## surface reaction MoO₃_ads → MoO₂_ads + O_ads on single-crystal Mo(111)
harmonic transition-state theory on RPBE//rev-vdW-DF2 results
base-10 logarithm of the forward reaction rate constant in s⁻¹ at 200 °C: 3.2
base-10 logarithm of the forward reaction rate constant in s⁻¹ at 300 °C: 4.9
base-10 logarithm of the forward reaction rate constant in s⁻¹ at 400 °C: 6.1
common logarithm of the rate constant of the back reaction in s⁻¹ per site, at 300 °C and unit coverages: 12.2
log10 of the reactive sticking coefficient at 300 °C: 0.0

## surface reaction HCHO_ads → CH₂_ads + O_ads on single-crystal Ru(101̄1)
harmonic transition-state theory on optB88-vdW//rev-vdW-DF2 results
remark: the same calculation in rev-vdW-DF2 missed its lab check on barriers
base-10 logarithm of the forward reaction rate constant in s⁻¹ at 200 °C: 6.7
base-10 logarithm of the forward reaction rate constant in s⁻¹ at 300 °C: 7.9
base-10 logarithm of the forward reaction rate constant in s⁻¹ at 400 °C: 8.7
common logarithm of the rate constant of the back reaction in s⁻¹ per site, at 300 °C and unit coverages: -0.5
log10 of the reactive sticking coefficient at 300 °C: 0.0